First-principles data

HSE run on Bi2Ge3O9 (space group P63/m), B substituting for Ge, 1 in 6 finished: ΔE_sub = 0.39 eV
HSE run on D024 TiPd3, indium atom occupying a palladium lattice site (In_Pd) (site 2 of 2), sublattice concentration 1/36 finished: ΔE_sub = 0.82 eV